Computed values

orthorhombic SnTaGe2 in #26
functional: HSE12
density of states within about 0.2 eV of the Fermi level: 0.270 states/eV per atom

CaMgZn2Al in I-4m2
functional: SOGGA
density of states within about 0.2 eV of the Fermi level: 0.490 states/eV per atom

orthorhombic TaNi5 in #65, -1.5% biaxial strain in the (001) plane
functional: GGA-PBEsol
density of states within about 0.2 eV of the Fermi level: 0.794 states/eV per atom
energy relative to the unstrained cell: 5.332 meV/atom
mean in-plane stress, positive in tension: -5.018 GPa

Ti4MoRu3 in P4/mmm
functional: BEEF-vdW
density of states within about 0.2 eV of the Fermi level: 0.646 states/eV per atom

cubic TiRuNiAl in #216, on the lattice of HfRuNiAl
functional: WC
density of states within about 0.2 eV of the Fermi level: 0.797 states/eV per atom
mean Fermi velocity: 3.128 10⁵ m/s
largest spin moment on one atom: 0.000 μB

Y2C electride in R-3m, -0.8% biaxial strain in the (0001) plane
functional: BEEF-vdW
density of states within about 0.2 eV of the Fermi level: 0.885 states/eV per atom
mean Fermi velocity: 2.191 10⁵ m/s
energy relative to the unstrained cell: 1.730 meV/atom
mean in-plane stress, positive in tension: -1.500 GPa

Mo2SSeTe2 in Pm, on the lattice of Ti2SSeTe2
functional: r2SCAN+rVV10
density of states within about 0.2 eV of the Fermi level: 0.428 states/eV per atom

W2HfSi2C5 in P3m1, on the lattice of W2TiSi2C5
functional: optB88-vdW
density of states within about 0.2 eV of the Fermi level: 0.525 states/eV per atom